Computed values

compound, space group, case, theory, remark, result
Ge₄S₃Se, P-1, "cadmium dopant on a germanium site (Cd_{Ge}), alloy with ordered site occupancy, 2i crystallographic site with 3 adjacent sulfur atoms, 2.44 Å away on average", HSE06, a further charge may be stable, most positive stable charge 0.00 e; lowest stable defect charge state -2 e
stibnite Sb2S3, Pnma, "Y on Sb's site, on the 4c site with 5 S neighbours at a mean 2.70 Å", HSE06, a lower state may be missing; a further charge may be stable, most positive stable charge 2 e; lowest stable defect charge state -2 e
α-aluminium trifluoride, -, selenium dopant on a fluorine site (Se_{F}), HSE06, the carriers may be the host's own; a charge may not be stable; not checked against measurements, most positive stable charge 5 e
Al₇BN₈, Cm, "lithium interstitial (Liᵢ), atomically ordered alloy", DD-RSH-CAM, a lower state may be missing; the carriers may be the host's own; a further charge may be stable; this method missed its lab check, most positive stable charge 1 e; lowest stable defect charge state 0.00 e